Computed values

GGA-PBEsol gives the (101) surface of ScHf4Rh5 (space group P4/mmm) (12.6 Å film) an E_surf of 2.36 J/m^2.
LDA predicts that a (111) film of CmPd3 (about 7 Å thick, with Pb for the outermost Cm) has a spin polarisation in the vicinity of the Fermi level of -1.49 % and a largest single-site spin moment (m_max) of 6.528 μB.
OFR2 gives Ca4Ga8Sn3Ge (space group I4/mmm, no. 139) (remark: doubtful: it includes the strain energy of another functional's geometry) a mixing energy relative to CaGa2Sn and CaGa2Ge in the P4/mmm structure of 0.919 meV/atom.
r²SCAN gives TiNi (space group Cmcm) a near-Fermi-level density of states (DOS, window half-width ≈ 0.4 eV) of 0.808 states/eV per atom.
LDA gives the (100) facet of Ti3Zn2Ga (space group Cmmm, no. 65) (5.9 Å thick layer) an electron work function of 4.06 eV.
r²SCAN+D3(BJ) predicts that a substitutional chlorine impurity at the selenium site (site 4 of 4) in TaW3S4Se4 (space group Cm, no. 8) (on 1 of 8 sublattice sites) has a lattice parameter a of 25.36 angstrom, a cell parameter along the b axis of 3.258 angstrom, a lattice parameter c of 5.644 angstrom, an avg. dopant–NN distance (3 neighbors) of 2.507 angstrom and a relative variation of the volume per atom of -0.826 %.
OFR2 predicts that IrPdNi2Si2 (space group P4mm, no. 99) has a near-Fermi-level density of states (DOS, window half-width ≈ 0.4 eV) of 0.384 states/eV per atom.
LDA gives MgNi3 (space group P-4m2, no. 115) (remark: doubtful: it includes the strain energy of another functional's geometry) a ΔH_f of -0.12 eV/atom.